{"formula": "CuAlTe1.792S0.208", "sg": "I-42d", "case": "random alloy", "xc": "r2SCAN+rVV10", "mixing energy [meV/atom]": 19.2, "interaction parameter [eV per shared site]": 0.412, "density [g/cm³]": 5.21, "volume above Vegard's law [%]": -0.1}